DFT results

Mg4ZnSeTe4 (Cm), under biaxial strain of +1.5% in the (001) plane; DFT-HSE06; CBM effective mass: 0.18 m_e
MgHgZnTe3 (Imm2); MS-B86bl; CBM effective mass: 0.08 m_e
C10H14O4Ni (P-1); DFT (LDA) (remark: doubtful); CBM effective mass: 6.55 m_e
wurtzite GaAs (P63mc), -1.5% biaxial strain in the (11-20) plane; DFT (LDA) (remark: doubtful: the result may have an error that comes from the set-up or the analysis); CBM effective mass: 0.06 m_e [observed: unstrained GaAs (F-43m): electron mass = 0.07 m_e (300 K)]
B3 BeTe; DFT-PBEsol; CBM effective mass: 0.34 m_e
MgHfTiO5 (Cmc21), +1.6% biaxial strain in the (001) plane; DFT-r2SCAN (remark: doubtful); CBM effective mass: 3.02 m_e
GaAl4AsSb4 (Imm2), at 2 gigapascals; DFT-PBEsol; CBM effective mass: 0.11 m_e
MgGa2SiO6 (R3); DFT-r2SCAN; CBM effective mass: 0.34 m_e
CsPbCO3H (P-6m2), at 1.5 gigapascals; DFT-PBEsol; CBM effective mass: 0.16 m_e
BaSr2Ti3O9 (P-3m1), +2.4% uniaxial strain along [11-20], other dimensions held; DFT-r2SCAN (remark: doubtful: the result may have an error that comes from the set-up or the analysis); CBM effective mass: 0.63 m_e
spinel ZnGa2O4 (Fd-3m), +1.5% biaxial strain in the (001) plane; DFT-HSE06; CBM effective mass: 0.27 m_e
C4H9NO2Se (P-1), at 1.5 GPa; r²SCAN+D3(BJ); CBM effective mass: 1.79 m_e
Ag2CdSiS2Se2 (C2), -1.6% uniaxial strain along [010]; r²SCAN+D3(BJ); CBM effective mass: 0.17 m_e
cubic KCdF3 (Pm-3m), keeping the RbCdF3 lattice; r²SCAN+rVV10; CBM effective mass: 0.46 m_e
tetragonal PbBi2Ta2O9; DFT-r2SCAN; CBM effective mass: 0.47 m_e
beta-CuCNS (R3m), [11-20] axis strained uniaxially by +0.8%; GLLB-SC (remark: doubtful); CBM effective mass: 0.53 m_e
anti-K2NiF4-type Ca4Bi2O, +1.5% strain along [100], no Poisson relaxation; DFT-PBEsol; CBM effective mass: 0.20 m_e
C8H9IN2O3 (P-1); r²SCAN+D3(BJ) (remark: doubtful); CBM effective mass: 3.24 m_e
ordered Hf0.75Zr0.25O2 (I-42m), under biaxial strain of +1% in the (001) plane; LAK (remark: doubtful); CBM effective mass: 0.92 m_e
Ag2CdSiSTe3 (Cm), Cm site ordering, fraction of unlike pairs = 50%; DFT-PBEsol; CBM effective mass: 0.09 m_e
Mg2Zn3SSe4 (R3m); DFT-PBEsol; CBM effective mass: 0.14 m_e
GeO2 (C2/m); DFT-r2SCAN; CBM effective mass: 0.53 m_e
CaCd3Se2Te2 (P3m1); WC; CBM effective mass: 0.11 m_e
Pb2Cd6Se4Te3S (Fmm2); DFT-PBEsol; CBM effective mass: 0.24 m_e